DFT-PBEsol predicts that Pt2AgZn [P4/mmm, #123] has a lowest optical phonon at the zone centre (negative if imaginary) of 74.04 cm⁻¹, a resistivity from phonons at 300 K (in the basal plane) of 3.314 μΩ cm, a resistivity from phonons at 300 K (along c) of 3.632 μΩ cm, an electron-phonon coupling constant λ of 0.168 and an electrons' mean free path at 300 K of 28.87 nm.
DFT-r2SCAN gives HfZrZnIn [P4mm, #99] a lowest optical phonon at the zone centre (negative if imaginary) of 89.83 cm⁻¹.
MACE-MPA-0 (machine-learned potential) predicts that AgGeP2 [I-42d, #122] has a lowest optical phonon at the zone centre (negative if imaginary) of 65.24 cm⁻¹.
SevenNet-0 (machine-learned potential) predicts that VMn2 [C2/m, #12] (keeping the VMo2 lattice) has a lowest optical phonon at the zone centre (negative if imaginary) of 86.85 cm⁻¹.
DFT-HSE06 predicts that La3PS2 [Immm, #71] has a lowest optical phonon at the zone centre (negative if imaginary) of 95.58 cm⁻¹.
DFT (LDA) predicts that carbonyl sulfide (COS) [R3m, #160] (at p = 1.5 GPa) has a lowest optical phonon at the zone centre (negative if imaginary) of 145.9 cm⁻¹.
EAM (force field) gives Ta5W3 [Cmmm] a lowest optical phonon at the zone centre (negative if imaginary) of 84.54 cm⁻¹.
HSE06+D3(BJ) predicts that CS2 [R-3c] (at 2 GPa) has a lowest optical phonon at the zone centre (negative if imaginary) of 21.27 cm⁻¹.
SevenNet-0 (machine-learned potential) gives BaGeP2 [I-42d, #122] a lowest optical phonon at the zone centre (negative if imaginary) of 42.72 cm⁻¹.
DFT-r2SCAN predicts that Ca4Au4Sb3As [Imm2] has a lowest optical phonon at the zone centre (negative if imaginary) of -36.38 cm⁻¹.
DFT-HSE06 predicts that CaIrSn [P4/nmm, #129] (biaxially strained by +3% in the (001) plane, cell otherwise fixed) has a lowest optical phonon at the zone centre (negative if imaginary) of 85.23 cm⁻¹.
SevenNet-l3i5 (machine-learned potential) predicts that Ta6C5 [C2/m, #12] ((001)-plane biaxial strain: +2%) has a lowest optical phonon at the zone centre (negative if imaginary) of 86.43 cm⁻¹.
rVV10 predicts that CaAgSeCl [R-3m, #166] (biaxially strained by +3% in the (0001) plane, cell otherwise fixed) has a lowest optical phonon at the zone centre (negative if imaginary) of 41.64 cm⁻¹.
DFT-PBEsol gives full-Heusler Ba2AuSb a lowest optical phonon at the zone centre (negative if imaginary) of 39.38 cm⁻¹.
DFT-PBEsol predicts that FePdPt2 [P4/mmm, #123] (-1.5% uniaxial deformation along [110]) has a lowest optical phonon at the zone centre (negative if imaginary) of 99.59 cm⁻¹.
MACE-MPA-0 (machine-learned potential) predicts that Sc2InGaO6 [P-3m1, #164] (under uniaxial strain of -3% in the [0001] direction, other dimensions fixed) has a lowest optical phonon at the zone centre (negative if imaginary) of 53.28 cm⁻¹.
PET-OMat-S (machine-learned potential) gives tricobalt nitride (Co3N) [P6_322, #182] ((11-20)-plane biaxial strain: -2.25%) a lowest optical phonon at the zone centre (negative if imaginary) of 138.4 cm⁻¹.
DFT-r2SCAN predicts that Sn3Si5GeC3 [Cm, #8] ((001)-plane biaxial strain: -1.5%) has a lowest optical phonon at the zone centre (negative if imaginary) of 102.8 cm⁻¹.
DFT-PBEsol predicts that cadmium orthogermanate (Cd2GeO4) [I-42m, #121] has a lowest optical phonon at the zone centre (negative if imaginary) of 83.30 cm⁻¹, a mean electronic relative permittivity of 3.921, a long-wavelength refractive index (mean over directions) of 1.980 and a birefringence (extraordinary less ordinary index) of -0.027.
DFT-PBEsol gives V2GaC MAX phase ((0001)-plane biaxial strain: +1.5%) a lowest optical phonon at the zone centre (negative if imaginary) of 99.65 cm⁻¹.
DFT-PBEsol predicts that BaLaTe2 [P4/mmm, #123] has a lowest optical phonon at the zone centre (negative if imaginary) of 47.78 cm⁻¹, a resistivity from phonons at 300 K (in the basal plane) of 27.31 μΩ cm, a resistivity from phonons at 300 K (along c) of 25.20 μΩ cm, an electron-phonon coupling constant λ of 0.232 and an electrons' mean free path at 300 K of 9.600 nm.
PET-OMat-S (machine-learned potential) predicts that Zr2PdAl3 [R-3m] (+1.5% uniaxial strain along [1-100]) has a lowest optical phonon at the zone centre (negative if imaginary) of 113.0 cm⁻¹.
HISS predicts that Ru2CoAl3 [P4/mmm, #123] has a lowest optical phonon at the zone centre (negative if imaginary) of 135.0 cm⁻¹.
MACE-MPA-0 (machine-learned potential) predicts that YTa2Ge2 [I4/mmm, #139] has a lowest optical phonon at the zone centre (negative if imaginary) of 86.22 cm⁻¹.